At the DFT-r2SCAN level, the (110) face of Mn5WTa4 (space group No. 123) (film thickness 8.5 Å) shows a mean nearest-neighbor separation of 2.527 Å, a film thickness (nucleus to nucleus) of 6.508 Å and a shortest nearest-neighbor distance of 2.399 Å.

At the DFT-r2SCAN level, the (010) face of GaInPSb (space group No. 8) (film thickness 6.3 Å) shows a mean nearest-neighbor separation of 2.481 Å, a film thickness (nucleus to nucleus) of 5.164 Å and a shortest nearest-neighbor distance of 2.325 Å.

At the DFT-PBEsol level, the (010) face of NiFe3 (space group No. 71) (film thickness 9.8 Å) shows a mean nearest-neighbor separation of 2.411 Å, a film thickness (nucleus to nucleus) of 7.889 Å and a shortest nearest-neighbor distance of 2.364 Å.

At the DFT-PBEsol level, a (110) film of NbTi (approx. thickness 10 Å, Al instead of the outermost Nb) shows a mean nearest-neighbor separation of 2.719 Å, an out-of-plane distance between the outermost atoms of 7.207 Å and a separation between a replacement atom and the closest atom in the rest of the thin film of 2.790 Å.

At the DFT-HSE06 level, the (11-20) surface of PbSn2Se2Te (space group P3m1) (6.5 Å film) shows a mean nearest-neighbor separation of 2.746 Å, a film thickness (nucleus to nucleus) of 4.497 Å and a shortest nearest-neighbor distance of 2.523 Å.

According to DFT-HSE06, the (001) face of ZnCaP (space group No. 12) (film thickness 18.8 Å) has a mean nearest-neighbor separation of 2.620 Å, a film thickness (nucleus to nucleus) of 16.41 Å and a shortest nearest-neighbor distance of 2.482 Å.

According to DFT-r2SCAN, the (100) face of BaI4 (space group No. 2) (film thickness 17.2 Å) has a mean nearest-neighbor separation of 3.134 Å, a film thickness (nucleus to nucleus) of 16.49 Å and a shortest nearest-neighbor distance of 2.907 Å.

At the DFT-r2SCAN level, the (110) face of Ir2HfMg (space group No. 225) (film thickness 11.2 Å) shows a mean nearest-neighbor separation of 2.686 Å, a film thickness (nucleus to nucleus) of 9.633 Å and a shortest nearest-neighbor distance of 2.614 Å.

According to DFT-r2SCAN, the (10-10) face of AlTi2N (space group No. 194) (film thickness 5.1 Å) has a mean nearest-neighbor separation of 2.196 Å, a film thickness (nucleus to nucleus) of 5.969 Å and a shortest nearest-neighbor distance of 2.011 Å.

At the DFT-PBEsol level, the (110) face of Al4CuCoRu2 (space group No. 99) (film thickness 10.5 Å) shows a mean nearest-neighbor separation of 2.480 Å, a film thickness (nucleus to nucleus) of 8.619 Å and a shortest nearest-neighbor distance of 2.319 Å.

According to DFT-r2SCAN, the (010) surface of Hf5ZrRu6 (space group Cmmm) (13.6 Å film) has a mean nearest-neighbor separation of 2.738 Å, a film thickness (nucleus to nucleus) of 11.50 Å and a shortest nearest-neighbor distance of 2.634 Å.

At the DFT-PBEsol level, the (11-20) face of CuAg3Co3 (space group No. 160) (film thickness 6.7 Å) shows a mean nearest-neighbor separation of 2.461 Å, a film thickness (nucleus to nucleus) of 5.662 Å and a shortest nearest-neighbor distance of 2.223 Å.

At the DFT-PBEsol level, the (11-20) surface of YMnC2 (space group P63/mmc) (5.0 Å film) shows a mean nearest-neighbor separation of 1.825 Å, a film thickness (nucleus to nucleus) of 3.522 Å and a shortest nearest-neighbor distance of 1.342 Å.

According to DFT-r2SCAN, the (100) face of SnSi4C2Ge3 (space group No. 44) (film thickness 3.5 Å) has a mean nearest-neighbor separation of 1.990 Å, a film thickness (nucleus to nucleus) of 3.775 Å and a shortest nearest-neighbor distance of 1.772 Å.

According to DFT-r2SCAN, the (110) face of Zn4AgLa5 (space group No. 123) (film thickness 5.3 Å) has a mean nearest-neighbor separation of 3.048 Å, a film thickness (nucleus to nucleus) of 3.087 Å and a shortest nearest-neighbor distance of 3.039 Å.

At the DFT-r2SCAN level, the (010) face of RuSc2GeSi (space group No. 12) (film thickness 4.0 Å) shows a mean nearest-neighbor separation of 2.482 Å, a film thickness (nucleus to nucleus) of 2.657 Å and a shortest nearest-neighbor distance of 2.325 Å.

According to DFT-PBEsol, the (010) face of BiIn2Au3 (space group No. 63) (film thickness 11.5 Å) has a mean nearest-neighbor separation of 2.789 Å, a film thickness (nucleus to nucleus) of 9.990 Å and a shortest nearest-neighbor distance of 2.682 Å.

According to DFT-HSE06, the (100) surface of Mg3ZnO4 (space group P4/nmm) (4.5 Å film) has a mean nearest-neighbor separation of 2.052 Å, a film thickness (nucleus to nucleus) of 2.927 Å and a shortest nearest-neighbor distance of 2.023 Å.

At the DFT-PBEsol level, the (100) face of AuPt2 (space group No. 139) (film thickness 8.4 Å) shows a mean nearest-neighbor separation of 2.672 Å, a film thickness (nucleus to nucleus) of 6.856 Å and a shortest nearest-neighbor distance of 2.613 Å.

According to DFT-r2SCAN, the (001) surface of Ti3Zn2O (space group P4132) (6.7 Å film) has a mean nearest-neighbor separation of 2.162 Å, a film thickness (nucleus to nucleus) of 5.963 Å and a shortest nearest-neighbor distance of 1.898 Å.

According to DFT-r2SCAN, the (010) face of GaMoO3 (space group No. 15) (film thickness 9.1 Å) (remark: not the ground state) has a mean nearest-neighbor separation of 1.886 Å, a film thickness (nucleus to nucleus) of 8.246 Å and a shortest nearest-neighbor distance of 1.712 Å.

According to DFT-PBEsol, the (100) face of Bi2CdCa2 (space group No. 36) (film thickness 4.7 Å) has a mean nearest-neighbor separation of 2.989 Å, a film thickness (nucleus to nucleus) of 4.059 Å and a shortest nearest-neighbor distance of 2.932 Å.

At the DFT-HSE06 level, the (110) face of Sn2BaO3 (space group No. 15) (film thickness 15.0 Å) shows a mean nearest-neighbor separation of 2.134 Å, a film thickness (nucleus to nucleus) of 13.53 Å and a shortest nearest-neighbor distance of 1.956 Å.

According to DFT-HSE06, the (11-20) surface of Mg4ZnSe5 (space group R3m) (4.1 Å film) has a mean nearest-neighbor separation of 2.455 Å, a film thickness (nucleus to nucleus) of 2.626 Å and a shortest nearest-neighbor distance of 2.370 Å.